hydroxylated α-Al2O3(0001), with 15.3 bridging OH per nm², surface O atom (bonded to H and 2 Al, and to Si of the adsorbate; donating 2 H bonds to O; 0.1 Å above the adsorbate-free surface's top heavy atom; one of 2 alike) beside the adsorbed product of the step O-H* + Si2Cl6 → O-Si(SiCl3)Cl2* + HCl (SiCl3 = trichlorosilyl), coverage 0.73 per nm² by r²SCAN ΔSCF on r²SCAN+rVV10 geometries (remark: its lab check passed, but had no case like this; the product may have lower forms) -> core-level O 1s binding energy (from the vacuum level of the adsorbate-free surface, calibrated to one measured line) 536.38 eV, core-level O 1s binding-energy shift (relative to the substrate's own line) 2.14 eV, initial-state part of the O 1s shift (relative to the substrate's own line) 1.80 eV, final-state (screening) part of the O 1s shift (relative to the substrate's own line) 0.34 eV
α-cristobalite SiO2(101) with 4.9 Cl per nm², surface O atom (bonded to 2 Si; 2.3 Å below the surface's top heavy atom; one of 8 alike) by r²SCAN ΔSCF on r²SCAN+rVV10 geometries (remark: its lab check passed, but had no case like this) -> core-level O 1s binding energy (from the vacuum level, calibrated to one measured line) 538.48 eV, core-level O 1s binding-energy shift (relative to the substrate's own line) 0.03 eV, initial-state part of the O 1s shift (relative to the substrate's own line) -0.01 eV, final-state (screening) part of the O 1s shift (relative to the substrate's own line) 0.04 eV
a-HfO2 (6.7 OH/nm²), O atom (bonded to C, and to Hf of the surface; accepting an H bond from O) of intact adsorbed hexafluoroacetylacetone (enol), at a coverage of 0.84/nm² by r²SCAN ΔSCF on r²SCAN+rVV10 geometries (remark: its lab check passed, but had no case like this; one small patch, and a learned potential made the glass; at best metastable, as a reacted form is lower; a bond of the surface opens) -> core-level O 1s binding energy (from the vacuum level of the adsorbate-free surface, calibrated to one measured line) 536.63 eV, core-level O 1s binding-energy shift (relative to the substrate's own line) 2.29 eV, initial-state part of the O 1s shift (relative to the substrate's own line) 1.45 eV, final-state (screening) part of the O 1s shift (relative to the substrate's own line) 0.84 eV